Computed values

Task: estimate the rev-vdW-DF2 result for the step SiHN(CH<sub>3</sub>)<sub>2</sub>* → N(CH<sub>3</sub>)<sub>2</sub>* + SiH* on the tetragonal polymorph of MoSi<sub>2</sub>, (110) facet, Mo/Si-terminated (remark: not checked against measurements).
Answer: ΔE<sub>rxn</sub> (species adsorbed separately) 0.12 eV

Task: estimate the optB86b-vdW on r2SCAN geometries result for ruthenium diffusion via vacancies in AlOs in Pm-3m (Al-site substitutional–vacancy pair, vacancy also on the Al site) (remark: not checked against measurements; an upper bound; activation energies built on it missed their lab check).
Answer: activation energy for migration in three dimensions 4.34 eV and maximum saddle-point energy of the dopant-moving jumps, with the lowest dopant–vacancy pair as zero 2.00 eV

Task: estimate the LAK on r2SCAN geometries result for an O atom (neighbours Ga at 1.84 Å (which has 4 O), Zn at 1.91 Å (4 O), Zn at 2.02 Å (4 O); 3.53 Å from the defect) at an O vacancy holding one H (charge -1; as H on metal; the missing O was bonded to 4 Zn; nearest metals Zn at 1.6 Å, Zn at 1.8 Å, Zn at 1.8 Å, Zn at 2.5 Å and Zn at 3.4 Å) in non-crystalline Ga-Zn oxide of metal composition Ga:Zn = 1:5 (remark: such values missed their lab check; a learned potential made the glass; metals trap two of the electrons, and in HSE06 such forms are almost never as stable as charge +1).
Answer: ¹⁷O C_Q -2.82 MHz and EFG asymmetry parameter η 0.83

Task: estimate the r2SCAN+rVV10 result for the ligand transfer F* + B(CH3)3 → CH3* + BF(CH3)2, which hands CH3 to a top Mg atom (originally bonded to 5 F) on MgF<sub>2</sub>(110) surface (periodic surface cell, 1.58 nm² in area) (remark: the product has a lower form).
Answer: zero-point vibrational energy correction to the overall reaction energy, separated reactants to separated products -0.05 eV

Task: estimate the RPBE//r2SCAN+rVV10 result for the etch step *GaCl2 + HCl(g) → *GaCl2-Cl + H (on 1 N), where Cl is shared with Ga and Ga (HCl splitting its H-Cl bond) on GaN (0001) slab carrying 0.75 Cl per top Ga (periodic surface cell, 1.05 nm² in area) (remark: not checked against measurements; a higher saddle may lie on the way; a lower path may exist; the polar slab has an unscreened field; the saddle covers only a later part of the step; the saddle covers only part of the step).
Answer: activation energy of the reverse reaction 1.00 eV

Q: What does optB88-vdW//rev-vdW-DF2 give for the step HF* + O* → OH* + F* on the (100) facet of Ir (remark: not checked against measurements)?
A: The ΔE<sub>rxn</sub> (species adsorbed separately) is -0.51 eV.

Q: What does PBEsol on r2SCAN geometries give for the Ir<sub>Mo</sub> defect in Mo<sub>3</sub>Si in Pm-3n (remark: not checked against measurements)?
A: The Ir impurity formation energy, referenced to bulk Ir and bulk Mo is 0.91 eV.

Q: What does r2SCAN give for a dangling bond of C3≡Si• type near the SiO<sub>2</sub>/4H-SiC(11-20) interface (0.8 Å into the 4H-SiC from interface 1, total charge 0, reaction: Si-H + H2O → Si-OH + H2) (remark: one path at one site in one model; the reactants have a lower arrangement; not checked against measurements)?
A: The relative energy of the initial configuration (zero: neutral passivated defect alone + gaseous H<sub>2</sub>O) is -0.23 eV.

Q: What does rev-vdW-DF2 give for interstitial phosphorus just below the rhodium (100) surface (1.7 phosphorus atoms per nm², in the most stable of the sites lying 2.15 to 4.3 Å under the surface) (remark: a host atom moved far off its site)?
A: The height h of P above the top atoms of the bare surface is -2.66 Å, the P–Rh nearest-neighbour distance is 2.14 Å and the P Bader charge is 0.35 e.

Q: What does TASK give for H interstitial near the o-HfO<sub>2</sub>(100)/a-SiO<sub>2</sub> interface (6.1 Å into orthorhombic HfO<sub>2</sub> from interface 2, bonded to 1 O in charge state +1 and to 2 Hf in charge state -1) (remark: one site in one model; shallow levels aren't counted; its depth differs with its charge)?
A: The favored charge state at E<sub>F</sub> = E<sub>V</sub> of orthorhombic HfO<sub>2</sub> is 1 e and the stable charge q for E<sub>F</sub> at the CBM of orthorhombic HfO<sub>2</sub> is -1 e.

Q: What does HSE06 ΔSCF on r2SCAN+rVV10 geometries give for an N atom (in C4H12HfN2; bonded to 2 C and Hf, and to Zr of the surface; one of 2 alike) of the adsorbed product of the step Hf(NMe2)3* → Hf(NMe2)2* + NMe2* (earlier: Hf(NMe2)4 dissociates at its bond to NMe2) on bare monoclinic ZrO2(-111) (coverage 0.75 per nm²) (remark: its lab check passed, but had no case like this; the product may have lower forms)?
A: The E<sub>B</sub>(N 1s) (adsorbate-free surface E<sub>vac</sub> = 0, calibrated to one experimental line) is 403.45 eV.

Q: What does r2SCAN on HSE06 geometries give for N on O's site next to Zr on Hf's site in monoclinic HfO2 in P21/c (charge 0, spin 1/2, on the O site with 3 Hf at a mean 2.08 Å, about C1 symmetry, nucleus: O with 1 Zr at 2.04 Å and 2 Hf at 2.05 to 2.15 Å, 2.79 Å from the atom with the most spin) (remark: this charge is never the stable one; the sign means little, as η is near 1)?
A: The e²qQ/h for ¹⁷O is 0.72 MHz.

Q: What does rev-vdW-DF2 give for the band of the antisymmetric Hf-O stretch of O bonded to two Al and Hf (mixed with the Al-O stretch of O bonded to two Al and Hf; one mode per cell) at the reacting site after the step O-H* + O-Hf(OH)3* → (O)2Hf(OH)2* + H2O (earlier: HfCl4 binds at O-H and loses Cl as HCl, then H2O replaces the grafted group's Cl with OH, releasing HCl (three times)) on hydroxylated α-Al2O3(0001), with 15.3 bridging OH per nm² (1.4 nm² cell) (remark: the product may have lower forms)?
A: The average length of the stretching bonds is 1.977 Å.

Task: estimate the HISS result for a missing arsenic atom near the interface of In<sub>0.5</sub>Ga<sub>0.5</sub>As coherently grown on InP(001) (distance into In<sub>0.5</sub>Ga<sub>0.5</sub>As from interface 2: 9.6 Å, first coordination shell of 2 Ga and 2 In) (remark: one site in one model; shallow levels aren't counted).
Answer: thermodynamically stable charge state for all Fermi levels in the In<sub>0.5</sub>Ga<sub>0.5</sub>As gap 1 e

Q: What does HSE06 on r2SCAN geometries give for an O atom (bonded to 2 In and 2 Zn; 3.47 Å from the defect) at interstitial H (charge -1; as a hydroxyl; nearest metals Zn at 2.5 Å, Zn at 2.6 Å, Zn at 2.7 Å, In at 2.9 Å and Zn at 3.2 Å) in non-crystalline In-Zn oxide of metal composition In:Zn = 1:1 (remark: such values missed their lab check; a learned potential made the glass; it may ionize in a larger cell; metals trap two of the electrons, and in HSE06 such forms are almost never as stable as charge +1)?
A: The ¹⁷O C_Q is -1.82 MHz.

Task: estimate the BEEF-vdW on rev-vdW-DF2 geometries result for an ordered monolayer of the alkyne C6H10 (Ge-H* + R-C≡CH → Ge-CH=CHR*, R = butyl) on Ge(111):H (1 H per topmost Ge) (molecular coverage 3.61 nm⁻², 1 per periodic cell) (remark: this kind of calculation missed its lab check; such changes were mostly too negative).
Answer: change in work function after coating, taken as the vacuum-level step with band bending neglected -0.86 eV

Q: What does r2SCAN give for GaP in P6<sub>3</sub>mc (wurtzite, uniaxial tension along [0001], all other stress components relaxed)?
A: The volume strain ε<sub>V</sub> in tension at ε = 1% is 0.7 %, the volume strain ε<sub>V</sub> in tension at ε = 2.5% is 1.8 %, the volume strain ε<sub>V</sub> in tension at ε = 5% is 3.7 %, the volume strain ε<sub>V</sub> in tension at ε = 7.5% is 5.7 %, the volume strain ε<sub>V</sub> in tension at ε = 10% is 7.8 % and the volume strain ε<sub>V</sub> in tension at ε = 12.5% is 10.0 %.

Q: What does LAK on r2SCAN geometries give for an O atom (bonded to 1 Ga and 3 Zn; 2.74 Å from the defect) at an O vacancy holding two H (charge 0; as two H on metals; the missing O was bonded to 2 Ga and 2 Zn; nearest metals Ga at 2.2 Å, Ga at 2.4 Å, Zn at 2.5 Å, Zn at 2.6 Å and Ga at 3.6 Å) in non-crystalline Ga-Zn oxide of metal composition Ga:Zn = 2:1 (remark: such values missed their lab check; a learned potential made the glass)?
A: The ¹⁷O C_Q is -2.18 MHz.

Q: What does r2SCAN give for Ni at the Σ13 (510)[001] symmetric tilt grain boundary in bcc Mo (one solute atom per 0.76 nm²) (remark: not checked against measurements)?
A: The E(solute at its most stable site on either fracture surface) − E(solute on a substitutional site in bulk Mo) is -1.78 eV.

Q: What does r2SCAN give for GaAs:Al (F-43m, N_Al = 6.9×10²⁰ cm⁻³, 3.12% of Ga sites) (periodic arrangement of neutral dopant atoms, cell size and shape as in the undoped r2SCAN bulk) (remark: not checked against measurements)?
A: The calculated band gap change due to dopant-induced lattice strain alone is -0.001 eV.

Q: What does LAK on r2SCAN geometries give for MgZnO2 (Pmc21) with In on 3.12% of the Zn sites (6.6×10²⁰ cm⁻³) (ordered alloy, periodic array of neutral dopants, at the undoped r2SCAN lattice, no spin-orbit coupling) (remark: the same calculation in HSE06 missed its lab check)?
A: The calculated change in the gap between the host-like VBM and CBM on doping is -0.119 eV.

Task: estimate the HSE06-D3(BJ)//r2SCAN+rVV10 result for the reaction O-SiMe2(NMe2)* + H2O → O-SiMe2(OH)* + HNMe2 (co-reactant's ligand exchange; following O-H* + SiMe2(NMe2)2 → O-SiMe2(NMe2)* + HNMe2; the grafted Si is bonded to one O of the surface) on amorphous SiO<sub>2</sub> surface with an OH density of 4.1 nm⁻² (slab model with a 1.45 nm² lateral cell) (remark: r2SCAN+rVV10 missed its lab check on barriers; a higher saddle may lie on the way; one patch of a glass that a learned potential made; the saddle covers only a later part of the step).
Answer: energy barrier from a local minimum to a saddle point, largest along the path 0.81 eV and apparent barrier referenced to separated reactants 0.24 eV

Task: estimate the PBEsol on HSE06 geometries result for a defect pair of the vanadium interstitial and substitutional gold in Si (charge -1, spin 3/2, about C3v symmetry, nucleus: Au with 4 Si at 2.31 to 2.46 Å and 1 V at 2.61 Å, part of the defect, 2.61 Å from the atom with the most spin) (remark: sensitive to the k-mesh).
Answer: local spin population from Voronoi analysis -0.002 electrons

Q: What does ωB97M-V without VV10//ωB97X-D3(BJ) give for gaseous CoCp(py) (name: (cyclopentadienyl)(pyridine)cobalt)?
A: The net dipole moment is 6.97 D.

Q: What does ωB97M-V//r2SCAN+rVV10 give for a neutral P atom on N's site in GaN(0001)-2×2, N adatom structure, H-covered (slab model with a 1.05 nm² lateral cell) (remark: r2SCAN+rVV10 missed its lab check)?
A: The E<sub>seg</sub> from the 6th atomic layer to the adatom site, negative = favorable is -2.46 eV, the E(layer 2) − E(layer 6) is -3.31 eV and the segregation energy from layer 6 to layer 4, negative if favorable is -0.26 eV.

Task: estimate the r2SCAN result for an O atom (bonded to 3 In and 1 Zn; 3.64 Å from the defect) at an O vacancy (charge +2; the missing O was bonded to 2 In and 1 Ga; nearest metals Ga at 2.2 Å, In at 2.3 Å, In at 2.4 Å, Zn at 3.0 Å and In at 3.0 Å) in amorphous InGaZnO_x (In/Ga/Zn molar ratio 4/1/1) (remark: such values missed their lab check; a learned potential made the glass; includes a lasting rearrangement of the glass).
Answer: ¹⁷O C_Q 3.08 MHz and EFG asymmetry parameter η 0.61

Q: What does PBEsol ΔSCF on r2SCAN+rVV10 geometries give for a C atom (in C4H10In; bonded to 2 H, C and In; one of 2 alike) of the adsorbed product of the step O-H* + InEt3 → O-InEt2* + C2H6 on hydroxylated (0001) surface of wurtzite ZnO with 5.6 bridging OH groups per nm² (θ = 0.92 nm⁻²) (remark: not checked against measurements; the slab has an unscreened polarization field; the product may have lower forms)?
A: The core-level C 1s binding-energy shift (relative to C bonded to 2 H, C and In in gaseous InEt3) is -2.07 eV.

Q: What does HSE06 + transition-state theory with r2SCAN prefactors give for amorphous indium gallium zinc oxide (In:Ga:Zn = 5:1:6 in atomic ratio) with interstitial hydrogen (structure 7, 162 atoms per cell) (remark: a learned potential made the glass; the activation energy is too high, to judge by measurements)?
A: The base-10 logarithm of the defect diffusivity in cm²/s at 200 °C, Fermi energy at the conduction band edge, with trapping at charge -1 is -13.1.

Task: estimate the HSE06 result for the (Va<sub>B</sub>–Be<sub>B</sub>) defect complex in h-BN (at the measured lattice, charge -1, spin 1/2, about C1 symmetry, nucleus: B with 3 N at 1.39 to 1.44 Å, 1.41 Å from the atom with the most spin) (remark: in a test radical the isotropic part was over 25% off the all-electron value).
Answer: boron-11 hyperfine tensor eigenvalue closest to zero -0.51 MHz, ¹¹B principal hyperfine component A<sub>2</sub> (intermediate in magnitude) -16.0 MHz, largest-magnitude principal value of the ¹¹B hyperfine tensor -20.0 MHz and core polarisation term of the ¹¹B isotropic HFCC 1.41 MHz

Q: What does LAK ΔSCF on r2SCAN geometries give for an Al atom (bonded to 5 O at 1.93 to 2.13 Å and 1 C at 1.94 Å; bonded to the added C; 4.0 Å into the amorphous Al2O3 from the electrode's outer plane) at C on O's site (2.1 Å into the amorphous Al2O3 from the electrode's outer plane) in a stack of amorphous Al<sub>2</sub>O<sub>3</sub> layer between (001)-oriented TaN electrodes with an additional 4.8 oxygen atoms per square nanometre (remark: atoms' shifts narrowly missed their lab check; one small model of the interface; the stack has a lower, rebuilt form; the shift's zero is unsure by a few tenths of an eV; the frozen core made Al's shifts 12% off in test molecules)?
A: The ΔE<sub>B</sub>(Al 2p) relative to the mean E<sub>B</sub> 3 to 5.5 Å from the metal in amorphous Al<sub>2</sub>O<sub>3</sub> without the defect is -0.88 eV.

Q: What does HSE06 give for the Pd<sub>Ga</sub> defect in beta-Ga<sub>2</sub>O<sub>3</sub> in C2/m (Ga site in a shell of 6 O, mean radius 2.00 Å, charge states 0 and -1 with net moments of 1 μB and 2 μB respectively)?
A: The ε(0/1−) − E<sub>v</sub> is 3.15 eV and the E<sub>c</sub> − ε(0/1−) is 1.06 eV.

Q: What does RPBE ΔSCF on r2SCAN+rVV10 geometries give for a C atom (in C8H13Pt; bonded to 3 H and Pt) of reacted Pt(MeCp)Me3 (split into C8H13Pt (on Ta) and CH3 (on Ta)) on bare Ta(110) (coverage 0.81 per nm²) (remark: not checked against measurements; other products may be lower)?
A: The C 1s binding energy plus the adsorbate-free surface's work function, minus the 1s binding energy of C bonded to 3 H and Pt in gas-phase Pt(MeCp)Me3 is -1.23 eV.